Calculated properties

Li8SbAsV2O12 in C2, monoclinic was studied in DFT (PBE) (remark: not the ground state), where its maximum local spin moment equals 1.375 μB.
Na6MnCl8 (sodium manganese chloride) in Fm-3m, cubic was studied in HSE06 hybrid DFT, where its maximum local spin moment equals 4.527 μB.
A free-standing 2D crystal of CrGaS2Br2 in Pmm2, orthorhombic (2 layers) was studied in DFT (PBEsol), where its maximum local spin moment equals 2.699 μB.
A neutral hafnium vacancy (V(Hf)) in Rb2Hf2O5 (rubidium hafnium oxide) in P4/mmm, tetragonal (36-atom cell) was studied in r2SCAN meta-GGA, where its maximum local spin moment equals 0.501 μB.
Within DFT (PBEsol), Pt substituting for Co in CsCl-type SiCo in Pm-3m (1 in 16) is found to have a maximum local spin moment of 0.549 μB.
Within DFT (PBE), the (100) surface plane of CdMnTe2 (cadmium manganese telluride) in Pmn21, orthorhombic (9.2 Å film) (remark: not the ground state) is found to have a maximum local spin moment of 4.219 μB.
Within rev-vdW-DF2, a neutral cesium vacancy (V(Cs)) in CDP (CsH2PO4) in P21/m, monoclinic (32-atom cell) (remark: doubtful: the cell's symmetry or starting geometry may have kept it from a lower structure) is found to have a maximum local spin moment of 0.148 μB.
Within rVV10, a sheet of MnCl3 in P3212 (2 layers) (remark: not the ground state) is found to have a maximum local spin moment of 3.433 μB.